DFT results

With rSCAN, we obtain for TiHfSr2O6 in P4/mbm (remark: doubtful) an average electron effective mass of 0.69 m₀.
Calculations on ZnCd4MgS6 in P3m1 with r2SCAN yield an average electron effective mass of 0.19 m₀.
With PBEsol, we obtain for Ba3HfSn2O9 in P4/mmm an average electron effective mass of 0.25 m₀.
With PBE, we obtain for ZrGeO4 in I-4m2 (at a pressure of 6 GPa) an average electron effective mass of 0.62 m₀.
Calculations on α-Si3N4 (+2.4% [0001] uniaxial strain, lateral dimensions fixed) with LDA yield an average electron effective mass of 0.75 m₀. Experiment gives Si3N4 (amorphous) an electron mass of 0.5 m_e (film, approximate value).
With PBEsol, we obtain for Tl2Au2SnS4 in Ibam an average electron effective mass of 0.38 m₀.
With PW91, we obtain for GaAlSc2O6 in R3 an average electron effective mass of 2.31 m₀.
With LDA, we obtain for Al2PAs in P3m1 ([1-100]–[0001] shear strain: +2.4%) (remark: doubtful) an average electron effective mass of 0.32 m₀.
With GFN1-xTB (tight binding), we obtain for Ti3ZrO8 in Cm (+2.4% (100) biaxial strain) (remark: doubtful) an average electron effective mass of 3.73 m₀.
Calculations on GaInN2 in P3m1 with r2SCAN yield an average electron effective mass of 0.08 m₀.
With LDA, we obtain for PbGeO2 in Cmc2_1 an average electron effective mass of 0.40 m₀.
With PBE, we obtain for Pb2RbPBr2 in P-6m2 (remark: doubtful: the gap is so narrow that the bands may be inverted) an average electron effective mass of 0.17 m₀.
Calculations on SnTiPbSrO6 in P4mm with PBEsol (remark: doubtful) yield an average electron effective mass of 0.70 m₀.
With PBE+D3(BJ), we obtain for GaBP2 in P3m1 (+0.8% biaxial strain in the (0001) plane) an average electron effective mass of 0.33 m₀.
Calculations on Ga4Se3S in Pm with PBE+D3(BJ) yield an average electron effective mass of 0.13 m₀.
With mBJ, we obtain for scheelite-type TcAgO4 (at a pressure of 3 GPa) an average electron effective mass of 2.05 m₀.
With PBE, we obtain for a sheet of VReSe4 (on the lattice of VReS4) an average electron effective mass of 0.51 m₀.
With PBE, we obtain for Lu2AlLaO6 in Amm2 an average electron effective mass of 0.52 m₀.
Calculations on Al4Te2SeS in Pm with LDA yield an average electron effective mass of 0.58 m₀.
Calculations on GaAlAsP in Pm (-4.5% uniaxial strain along [010], other dimensions held) with GLLB-SC yield an average electron effective mass of 0.31 m₀.
Calculations on LiAgCl2 in R-3m with PBE yield an average electron effective mass of 0.57 m₀.
Calculations on InSc2YN4 in P2/m (under uniaxial strain of -0.5% in the [001] direction) with r2SCAN yield an average electron effective mass of 0.33 m₀.
With PBEsol, we obtain for Mn2LiNaO4 in P2 (under uniaxial strain of -2% in the [001] direction) (remark: doubtful: the k-points may have missed a band edge, or a crossing of bands) an average electron effective mass of 1.74 m₀.
With RPBE, we obtain for Sn2CaBaO6 in Imm2 an average electron effective mass of 0.34 m₀.
Calculations on GeC in P63/mmc with GFN1-xTB (tight binding) (remark: doubtful: it relaxed to a cell whose proportions differ from the given one's by over 8%) yield an average electron effective mass of 0.37 m₀.
With PBEsol+D3, we obtain for Ge2SnSiO8 in Immm an average electron effective mass of 0.25 m₀.
Calculations on InSc3N4 in R-3m (+2.4% [0001] uniaxial strain, lateral dimensions fixed) with WC yield an average electron effective mass of 0.40 m₀.
Calculations on AgNa5F6 in P2/m with PBE yield an average electron effective mass of 0.70 m₀.
With WC, we obtain for GaAlPSb in I212121 (+5.4% shear strain between [100] and [001]) (remark: doubtful: the gap is so narrow that the bands may be inverted) an average electron effective mass of 0.07 m₀.
Calculations on a nanosheet of BiSbTe3 (+1.5% in-plane biaxial strain) with rSCAN yield an average electron effective mass of 0.10 m₀.
With r2SCAN, we obtain for Al5P2As3 in R3m an average electron effective mass of 0.32 m₀.
Calculations on GaAlAs2 in P3m1 (at 1.5 GPa) with PBE+D3(BJ) yield an average electron effective mass of 0.09 m₀.